Task: estimate the DFT-r2SCAN result for Ba4Mg4AsP3O2 in Amm2.
Answer: average volume per atom 22.7 Å³/atom

Task: estimate the DFT-PBEsol result for SiGe8C in R3m.
Answer: average volume per atom 20.3 Å³/atom